DFT results

Sc3SiTe2 [C2/m], (131) surface / r2SCAN+rVV10 / surface energy 0.73 J/m²
ZrTiInN [P3̄m1], (011̄1) surface / r2SCAN / surface energy 1.54 J/m²